Compound	Space group	Theory	Result
ScTiSb	Pnma	r2SCAN+rVV10	E_form -0.80 eV/atom
rhombohedral InCdAsS	No. 160	r2SCAN+rVV10	crystallographic density Dx 5.20 g/cm³; E_hull (compound itself excluded from the hull) 20 meV atom⁻¹; cohesive energy Ec 3.08 eV/atom
cubic Mn₂Hg₂O₇	No. 227	r²SCAN	volume 11.0 Å³/atom
tetragonal NH₄Rb₄Mn₂Cl₉	No. 119	r2SCAN+rVV10	electron density-of-states effective mass 10.07 mₑ; density of states effective mass of holes mdh 13.78 mₑ; closest approach in energy of the next band to the lowest conduction band in the vicinity of the CBM 0.00 eV; electron effective mass in the lightest direction 8.19 mₑ; magnitude of the exchange splitting of the conduction band edge 0.00 eV; interband spacing to the next-higher band at the electron band edge 0.00 eV